Computed values

Compound	Symmetry	Case	Method	Calculated electronic band gap [eV]
HfScN2	P4/mmm	-	HSE06	0.00
AlScCu2O4	R-3m	(1+1) SL	PBEsol	1.90